DFT results

| compound | space group | case | functional | remark | highest phonon wavenumber at q = 0 (without LO–TO splitting) [1/cm] |
|---|---|---|---|---|---|
| Cd₆Se₂TeS₃ | P1, #1 | - | PBEsol | without LO-TO splitting | 275 |
| ReB₂ (rhenium diboride) | R-3m, #166 | +1.6% biaxial strain in the (10-10) plane | PBEsol | without LO-TO splitting | 861 |